- one H2O molecule on free-standing monolayer h-BN with a four-atom hole (one N and its three neighbours) whose 6 rim atoms each carry one H, at the transition state for passing through: r²SCAN+rVV10 harmonic wavenumber of the guest with the sheet held still (7th highest mode) 348 cm-1, harmonic wavenumber of the guest with the sheet held still (8th highest mode) 280 cm-1, imaginary wavenumber along the path with the sheet held still 104 cm-1
- densified amorphous SiO2, reaction Si-O + HCl → Si-Cl + H-O of one molecule with one Si-O bond, at one 1.65 Å bond picked for a low product, with the attacked Si bonded to 4 O, and the leaving O to 2 Si at an angle of 123° to the bond: PBE0-D3(BJ) on r²SCAN+rVV10 geometries (remark: the same calculation in r2SCAN+rVV10 missed its lab check on reaction energies; the glass is a bond-switching model) reaction energy (from the free gas and the empty glass, negative if favourable) -0.33 eV
- reaction Al(N(CH3)2)(iPr-amd)* → Al(iPr-amd)* + N(CH3)2* on Al/Cu-terminated θ-CuAl2(101), iPr-amd: N,N'-diisopropylacetamidinate: rev-vdW-DF2 (remark: this method puts whole depositions too far uphill) reaction energy (each species adsorbed separately) 0.43 eV
- precursor complex Rh(acac)(CO)·H2S of the gas-phase oxidative addition to RhH(acac)(SH)(CO), singlet; acac: acetylacetonate: PBE0-D3(BJ)//ωB97X-D3(BJ) (remark: not checked against measurements) enthalpy at 298 K relative to the separated reactants -142.0 kJ/mol
- amorphous In-Ga oxide (In:Ga = 1:1), O atom (bonded to 1 In and 2 Ga; 3.33 Å from the defect) at an O vacancy with one H 2.1 Å away (charge -1; as H on metal; the missing O was bonded to 3 Ga; the metals nearest to the vacant site are Ga at 1.7 Å, In at 1.7 Å, Ga at 2.7 Å, Ga at 3.3 Å and Ga at 3.4 Å): HSE06 on r²SCAN geometries (remark: such values missed their lab check; a learned potential made the glass; metals trap two of the electrons, and in HSE06 such forms are almost never as stable as charge +1; includes a lasting rearrangement of the glass) quadrupole coupling C_Q of ¹⁷O 3.72 MHz
- GeS2 in non-crystalline form, reaction Ge-S + H2S → Ge-SH + H-S of one molecule with one Ge-S bond, one representative site, d(Ge–S) = 2.22 Å, ∠Ge–S–Ge = 106°, attacked Ge bound to 4 S, leaving S to 2 Ge: rev-vdW-DF2 on r²SCAN+rVV10 geometries (remark: barely checked against measurements; a learned potential made the glass; probably about 0.2 eV too low, to judge by coupled cluster on molecules) transition-state energy (relative to the free gas and the empty glass) 0.91 eV, activation barrier (from the molecule's lowest state beside the bond) 1.31 eV
- WSi2 (I4/mmm), Ir on Si's site: r²SCAN (remark: not checked against measurements; may not be converged with the cell's size) solution energy (against bulk Ir and bulk Si) 2.75 eV
- decomposition of Si3H8* to SiH3SiHSiH3* + H* over Co/Si-terminated CoSi(100) in the presence of coadsorbed CH2CHCH2 (3.4 nm⁻²), 1.17 nm² surface supercell: optB88-vdW//rev-vdW-DF2 (remark: the same calculation in rev-vdW-DF2 missed its lab check on clean surfaces' barriers; the layer rearranges into a higher form than its reference, and a lower one may exist; the clean surface's value is doubtful) energy of the transition state less that on the clean surface, both relative to the gas 1.86 eV
- wurtzite gallium(III) nitride, manganese replacing gallium adjacent to indium replacing gallium, charge +2, spin 1, about C1 symmetry, nucleus: Mn with 4 N at 1.78 to 1.82 Å, part of the defect and with the most spin: DD-PBE0 on HSE06 geometries (remark: transition-metal guests' couplings missed their lab check; the orbital term is left out, and may be large) isotropic ⁵⁵Mn hyperfine coupling a -77.7 MHz, axial ⁵⁵Mn hyperfine coupling b (A∥ = a + 2b) 2.16 MHz
- single Pb atom adsorbed on Pd(111): transition-state theory on RPBE with PBEsol's prefactor (remark: the same calculation in r2SCAN+rVV10 missed its lab check on barriers; the slab's magnetism may be an artefact) rate per path of hopping in the easiest direction (25 °C) 2.6e+10 s⁻¹, rate per path of hopping in the easiest direction (100 °C) 5.6e+10 s⁻¹
- hafnium mononitride (HfN) (Fm-3m), interstitial germanium (Ge_i) diffusion: r²SCAN Bader charge of Ge (at the transition state) -0.32 e, magnetic moment of Ge (at the transition state) 0 μB, relaxation volume (at the transition state) 28.1 Å³, shortest Ge-N distance (at the transition state) 1.87 Å, shortest Ge-Hf distance (at the transition state) 2.29 Å
- perovskite-phase GdScO3, (110) thin film at a biaxial misfit strain of +2%, Pnma symmetry: DD-PBE0 on r²SCAN+rVV10 geometries (remark: not checked against measurements; 4f levels left out) calculated band gap 6.73 eV
- amorphous indium gallium zinc oxide with an atomic ratio of In:Ga:Zn = 2:1:3, O atom (bonded to 1 In, 1 Ga and 1 Zn at 1.84 to 2.09 Å), quenched sample no. 6, free of defects: r²SCAN (remark: such values missed their lab check; a learned potential made the glass) quadrupole coupling C_Q of ¹⁷O 4.31 MHz, field-gradient asymmetry η 0.08
- SiH2I2 adsorbed on Ni/Si-terminated NiSi(111) precovered with 2.6 PF3 per nm², 1.16 nm² cell: optB88-vdW//rev-vdW-DF2 (remark: the same calculation in rev-vdW-DF2 missed its lab check on clean surfaces; it may split as it lands; an adsorbed state may be short-lived) change in adsorption energy from the clean surface (positive if weaker) 0.17 eV
- SiH3SiHSiH3 adsorbed on the CH3O-precovered Si-terminated NbSi2(10-12) surface (7.8 CH3O/nm²), 1.53 nm² surface supercell: optB88-vdW//rev-vdW-DF2 (remark: the same calculation in rev-vdW-DF2 missed its lab check on clean surfaces; the surface itself rearranges; the layer rearranges into a higher form than its reference, and a lower one may exist; an adsorbed state may be short-lived) change in adsorption energy from the clean surface (positive if weaker) 2.14 eV
- atomic Cl adsorbed on Al/Co-terminated CoAl(110) precovered with 3.3 CH3CH(CH2)CH3 per nm², 0.91 nm² cell: optB88-vdW//rev-vdW-DF2 (remark: the same calculation in rev-vdW-DF2 missed its lab check on clean surfaces) adsorption energy (negative if bound) -3.91 eV, change in adsorption energy from the clean surface (positive if weaker) -0.16 eV
- adsorbed HCO on Mo(110) with preadsorbed CO at 12.5 per nm², 1.12 nm² surface supercell: RPBE//rev-vdW-DF2 (remark: the same calculation in rev-vdW-DF2 missed its lab check on clean surfaces) formation energy (against CH4(g), H2O(g) and H2(g)) 3.04 eV, change in adsorption energy from the clean surface (positive if weaker) 2.09 eV
- α-quartz GeO2 (P3121), vacancy of O next to interstitial H, charge -1, C2 symmetry, local vibrational mode: the 4th highest of 4, in a phonon gap: r²SCAN (remark: its lab check passed, but had no case like this; the structure may be metastable in r2SCAN) isotope shift of the harmonic wavenumber (¹⁸O in place of ¹⁶O at an O 0.97 Å from the defect's H) -7.9 cm-1
- Mg impurity at the bcc W Σ5 (310)[001] symmetric tilt GB, replacing W, 1.26 solute atoms per nm²: LAK + Landauer transport (remark: the same calculation in r2SCAN missed its lab check on pure metals' clean boundaries; may not be converged) specific resistance added to the clean boundary's 0.31 fΩ m², specific resistance 1.60 fΩ m², mean electron reflection probability 55.0 %, Landauer conductance per area 0.3442 ×10¹⁵ S/m²
- third transition state in the aqueous cleavage of the Si-O bond of Si(OSiH3)2F-OSiH3 (a cluster model of SiO2) by NH2OH (by its O), 3 further explicit waters, etchant at 1 mol/L, associative path; at this point: Si-O breaks: ωB97M-V/SMD//B3LYP-D4 Si-O Wiberg bond order (bond to the leaving group) 0.18, intrinsic atomic orbital charge on the central Si 1.95 e, intrinsic atomic orbital charge on the leaving O -0.87 e
- indium gallium zinc oxide (ZnInGaO4) (R3m), chromium replacing indium, ordered host lattice, charge-neutral defect with 3 unpaired electron spins, N_defect = 1 x 10^20 cm^-3: HSE06 (partly with r²SCAN force constants) + T-matrix and Boltzmann transport (remark: the same calculation in r2SCAN missed its lab check; leaves out scattering by the defect's spin or reorientation; the real, disordered material conducts heat much less well) mean phonon-defect scattering rate from the force-constant change alone (1 THz) 0.033 ns⁻¹, mean phonon-defect scattering rate from the force-constant change alone (1.5 THz) 0.17 ns⁻¹
- hydroxylated anatase TiO2(001), with 4.7 terminal OH per nm², recoil ejection of H from the surface, outermost H coordinated to 1 O of the surface, kicked straight out along the normal, lateral cell area 1.28 nm², 0 K: r²SCAN molecular dynamics (remark: not checked against measurements) outward kinetic energy left to the H once it has escaped (estimated after a recoil of 5.955 eV) 0.11 eV, outward kinetic energy left to the H once it has escaped (estimated after a recoil of 7.749 eV) 2.13 eV
- Ti–O bond cleavage in Ti(OH)2F-OTi(OH)3 (a cluster model of TiO2) by H2O2 in aqueous solution with the reagent's O–O bond left intact, microsolvated by 3 extra waters, 1 mol/L etchant, metal binds the entering ligand first: r²SCAN-D4/SMD//B3LYP-D4 (remark: this method missed its lab check; the metal has fewer neighbors than in many solids, so may react far more easily than its film; the metal may hold too few waters; ωB97M-V's barriers on metals are below measured ones; forms with a further bridge, which can be much lower, were left out) log10 of the Eyring rate per bond in s⁻¹ (25 °C, 1 mol/L of etchant) 5.3
- non-crystalline In-Zn oxide of metal composition In:Zn = 1:5, Zn atom (bonded to 4 O; 3.40 Å from the defect) at interstitial H (charge -1; as a hydroxyl; nearest metals Zn at 2.4 Å, Zn at 2.4 Å, Zn at 2.7 Å, Zn at 2.7 Å and Zn at 3.0 Å): HSE06 on r²SCAN geometries (remark: such values missed their lab check; a learned potential made the glass; it may ionize in a larger cell; metals trap two of the electrons, and in HSE06 such forms are almost never as stable as charge +1; includes a lasting rearrangement of the glass) quadrupole coupling C_Q of ⁶⁷Zn -12.9 MHz